Computed values

DFT (PBEsol) gives rhombohedral Ga5P2As3 (space group R3m, rhombohedral) a cell length a of 3.939 angstrom, a cell parameter along the c axis of 48.24 angstrom, a density of 4.883 g/cm³, a mean nearest-neighbour distance of 2.395 angstrom and a minimum interatomic distance of 2.355 angstrom.

DFT (PBE) predicts that trigonal ScCuTe2 (space group P3m1, trigonal) has a cell length a of 4.235 angstrom, a cell parameter along the c axis of 6.793 angstrom, a density of 5.723 g/cm³, a mean nearest-neighbour distance of 2.670 angstrom and a minimum interatomic distance of 2.587 angstrom.

DFT (PBEsol) predicts that La_Gd in hexagonal gadolinium(III) oxide (space group P-3m1, trigonal) (1 of 12 replaced) has a cell length a of 3.720 angstrom, a cell parameter along the c axis of 5.852 angstrom, a mean dopant–neighbour distance over the 7 closest atoms of 2.467 angstrom and a volumetric strain based on volume per atom of 1.252 %.

DFT (PBEsol) gives C_N (site 4 of 8) in monoclinic Si3Ge3N8 (space group Cc, monoclinic) (1 of 16 replaced) a cell length a of 8.065 angstrom, a lattice parameter b of 14.01 angstrom, a cell parameter along the c axis of 5.727 angstrom, a mean dopant–neighbour distance over the 3 closest atoms of 1.847 angstrom and a volumetric strain based on volume per atom of 1.081 %.

DFT (PBEsol) predicts that Sb_Te in trigonal Cd3ZnSe3Te (space group P3m1, trigonal) (1 of 4 replaced) has a cell length a of 4.279 angstrom, a cell parameter along the c axis of 14.18 angstrom, a mean dopant–neighbour distance over the 4 closest atoms of 2.643 angstrom and a volumetric strain based on volume per atom of -0.225 %.

DFT (PBEsol) gives N_S (site 4 of 4) in 8H-zinc(II) sulfide (doped with 12.5% nitrogen) a cell length a of 3.738 angstrom, a cell parameter along the c axis of 24.48 angstrom, a mean dopant–neighbour distance over the 4 closest atoms of 2.287 angstrom and a volumetric strain based on volume per atom of -3.435 %.

DFT (PBEsol) gives rhombohedral B2NAs (space group R3m, rhombohedral) a cell length a of 3.003 angstrom, a cell parameter along the c axis of 14.89 angstrom, a density of 4.735 g/cm³, a mean nearest-neighbour distance of 1.714 angstrom and an avg. distance from As to its 4 NNs of 1.968 angstrom.

DFT (PBEsol) predicts that WSiC2 (space group P3m1) has a cell length a of 3.093 angstrom and a cell parameter along the c axis of 11.09 angstrom.

DFT (PBEsol) gives B_Si (next to 4 Si) in trigonal SiGe (space group P-3m1, trigonal) (-1.2% biaxial strain in the (0001) plane, 1/16 doping) a cell length a of 3.869 angstrom, a cell parameter along the c axis of 12.84 angstrom, a mean dopant–neighbour distance over the 4 closest atoms of 2.107 angstrom and a volumetric strain based on volume per atom of -0.983 %.

r2SCAN meta-GGA predicts that Ba substituting for La in LaYO3 (space group P-3m1) (1 in 6) has a cell length a of 3.848 angstrom, a cell parameter along the c axis of 12.00 angstrom, a mean dopant–neighbour distance over the 7 closest atoms of 2.765 angstrom and a volumetric strain based on volume per atom of 2.807 %.

r2SCAN meta-GGA gives Hf2NbCN2 (space group P3m1) a cell length a of 3.202 angstrom and a cell parameter along the c axis of 7.790 angstrom.

DFT (PBEsol) gives Se substituting for S in NaInS2 (space group R-3m) (1 in 14) a cell length a of 3.812 angstrom, a cell parameter along the c axis of 19.97 angstrom, a mean dopant–neighbour distance over the 6 closest atoms of 2.821 angstrom and a volumetric strain based on volume per atom of 1.061 %.

r2SCAN+rVV10 gives Bi_Sn (8-fold site) in monoclinic Sn2Ge2SeTe3 (space group Pm, monoclinic) (1 of 8 replaced) a cell length a of 4.630 angstrom, a lattice parameter b of 4.216 angstrom, a cell parameter along the c axis of 11.81 angstrom, a mean dopant–neighbour distance over the 8 closest atoms of 3.292 angstrom and a volumetric strain based on volume per atom of -0.529 %.

DFT (PBEsol) predicts that Sr_La (6-fold site) in monoclinic La3Ag4Sn4 (space group C2/m, monoclinic) (1 of 9 replaced) has a cell length a of 8.728 angstrom, a lattice parameter b of 15.58 angstrom, a cell parameter along the c axis of 4.701 angstrom, a mean dopant–neighbour distance over the 6 closest atoms of 3.330 angstrom and a volumetric strain based on volume per atom of 0.441 %.

DFT (PBEsol) predicts that orthorhombic Ta2VSi6 (space group C222, orthorhombic) has a cell length a of 4.671 angstrom, a lattice parameter b of 8.184 angstrom, a cell parameter along the c axis of 6.482 angstrom, a density of 7.791 g/cm³, a mean nearest-neighbour distance of 2.516 angstrom and a minimum interatomic distance of 2.495 angstrom.

DFT (PBE) gives Sn_Bi in trigonal InGa2As2Bi (space group P3m1, trigonal) (1 of 4 replaced) a cell length a of 4.252 angstrom, a cell parameter along the c axis of 10.88 angstrom, a mean dopant–neighbour distance over the 4 closest atoms of 2.755 angstrom and a volumetric strain based on volume per atom of -1.496 %.

DFT-LDA gives Sb_Si in tetragonal Pt5InSi (space group P4/mmm, tetragonal) (1 of 4 replaced) a cell length a of 3.958 angstrom, a cell parameter along the c axis of 7.088 angstrom, a mean dopant–neighbour distance over the 8 closest atoms of 2.572 angstrom and a volumetric strain based on volume per atom of 2.592 %.

r2SCAN+D3(BJ) predicts that hexagonal TaMo3S8 (space group P-6m2, hexagonal) has a cell length a of 3.210 angstrom and a cell parameter along the c axis of 24.54 angstrom.

DFT (PBE) gives ZB indium(III) arsenide a cell length a of 6.189 angstrom. Experimentally, InAs (F-43m) has a = 6.059 Å (cubic, 300 K).

DFT (PBE) gives B2 TiRu a cell length a of 3.080 angstrom. Measurements on TiRu (Pm-3m) find a = 3.067 Å (B2).

DFT (PBEsol) gives GaAlS3 (space group R3c) a cell length a of 6.074 angstrom, a cell parameter along the c axis of 16.43 angstrom, a density of 3.661 g/cm³, a mean nearest-neighbour distance of 2.373 angstrom and an avg. distance from Ga to its 6 NNs of 2.456 angstrom.

r2SCAN meta-GGA gives CuPt-ordered Ga2AsSb (space group R3m) a cell length a of 4.178 angstrom and a cell parameter along the c axis of 20.49 angstrom.

DFT (PBEsol) predicts that Mn substituting for Ru in marcasite-type RuAs2 (space group Pnnm) (1 in 8) has a cell length a of 5.425 angstrom, a lattice parameter b of 6.163 angstrom, a cell parameter along the c axis of 2.950 angstrom, a mean dopant–neighbour distance over the 6 closest atoms of 2.412 angstrom and a volumetric strain based on volume per atom of -0.811 %.

r2SCAN meta-GGA predicts that rhombohedral AlBSb2 (space group R3m, rhombohedral) has a cell length a of 4.032 angstrom, a cell parameter along the c axis of 20.31 angstrom, a density of 4.902 g/cm³, a mean nearest-neighbour distance of 2.398 angstrom and a minimum interatomic distance of 2.295 angstrom.

DFT (PBE) predicts that Ge_Sb in tetragonal B2SbAs (space group P-4m2, tetragonal) (1 of 8 replaced) has a cell length a of 3.545 angstrom, a cell parameter along the c axis of 5.045 angstrom, a mean dopant–neighbour distance over the 4 closest atoms of 2.112 angstrom and a volumetric strain based on volume per atom of -1.784 %.

r2SCAN+D3(BJ) predicts that Si substituting for Ga (site 5 of 5) in In2Ga5AlSe8 (space group P3m1) (1 in 20) has a cell length a of 3.816 angstrom, a cell parameter along the c axis of 32.62 angstrom, a mean dopant–neighbour distance over the 4 closest atoms of 2.394 angstrom and a volumetric strain based on volume per atom of -0.255 %.

DFT (PBE) predicts that Li_Mg in rhombohedral MgZnO2 (space group R3m, rhombohedral) (biaxially strained by +0.8% in the (0001) plane ({111} in cubic notation), 14.3% replaced by lithium) has a cell length a of 3.297 angstrom, a cell parameter along the c axis of 15.78 angstrom, a mean dopant–neighbour distance over the 4 closest atoms of 2.032 angstrom and a volumetric strain based on volume per atom of -0.271 %.

DFT (PBEsol) gives monoclinic Hf5Zr2NbN8 (space group Pm, monoclinic) a cell length a of 6.354 angstrom, a lattice parameter b of 3.180 angstrom, a cell parameter along the c axis of 9.529 angstrom and a β (conventional cell) of 109.4 deg.

DFT (PBE) predicts that monoclinic GaAlSb2 (space group Cm, monoclinic) (with -1.5% equibiaxial strain applied parallel to (11-20)) has a cell length a of 7.487 angstrom, a lattice parameter b of 4.431 angstrom and a cell parameter along the c axis of 7.114 angstrom.

DFT (PBE) gives La_Ce in cubic CeB6 (cerium hexaboride) (space group Pm-3m, cubic) (1 of 4 replaced) a cell length a of 4.126 angstrom, a mean dopant–neighbour distance over the 24 closest atoms of 3.034 angstrom and a volumetric strain based on volume per atom of 0.731 %.

r2SCAN meta-GGA predicts that Ti substituting for Ta in TaCrAlC (space group P-3m1) (12.5% Ti) has a cell length a of 2.976 angstrom, a cell parameter along the c axis of 13.17 angstrom, a mean dopant–neighbour distance over the 3 closest atoms of 2.104 angstrom and a volumetric strain based on volume per atom of -0.412 %.

PBE+D3(BJ) gives monoclinic MoSeTe (space group P2_1/m, monoclinic) a cell length a of 6.288 angstrom, a lattice parameter b of 3.283 angstrom, a cell parameter along the c axis of 13.18 angstrom, a density of 7.483 g/cm³, a mean nearest-neighbour distance of 2.602 angstrom and a β (conventional cell) of 99.37 deg.